Within LAK on r2SCAN geometries, an In atom (neighbours O at 2.11, 2.12, 2.13, 2.25 and 2.25 Å; nearest metal Ga at 3.25 Å; 4.98 Å from the defect) at an O vacancy (charge +1; the missing O was bonded to 4 Zn; nearest metals Zn at 1.9 Å, Zn at 1.9 Å, Zn at 2.7 Å, Zn at 2.7 Å and Zn at 3.4 Å) in amorphous InGaZnO_x (In/Ga/Zn molar ratio 1/1/4) (remark: not checked against measurements; a learned potential made the glass; it may ionize in a larger cell; the isotropic part lacks core polarization; this form is never the stable one in HSE06) is found to have an isotropic hyperfine parameter a for In-115 of 71.0 MHz, a ¹¹⁵In HFCC (smallest-magnitude principal component) of 70.0 MHz, an intermediate-magnitude principal value of the ¹¹⁵In hyperfine tensor of 70.0 MHz and a largest-magnitude principal value of the ¹¹⁵In hyperfine tensor of 75.0 MHz.
An In atom (neighbours O at 2.05, 2.11, 2.14, 2.16 and 2.48 Å; nearest metal Ga at 3.05 Å; 6.65 Å from the defect) at an O vacancy holding one H (charge 0; as H on metal; the missing O was bonded to 1 In, 1 Ga and 1 Zn; nearest metals Zn at 1.9 Å, In at 2.3 Å, Ga at 3.2 Å, In at 3.7 Å and In at 3.8 Å) in amorphous InGaZnO4 of low density (5.24 g/cm³) was studied in LAK on r2SCAN geometries (remark: not checked against measurements; a learned potential made the glass; it may ionize in a larger cell; the isotropic part lacks core polarization; this form is never the stable one in HSE06), where its isotropic hyperfine parameter a for In-115 equals 505 MHz, its ¹¹⁵In HFCC (smallest-magnitude principal component) equals 502 MHz, its intermediate-magnitude principal value of the ¹¹⁵In hyperfine tensor equals 502 MHz and its largest-magnitude principal value of the ¹¹⁵In hyperfine tensor equals 510 MHz.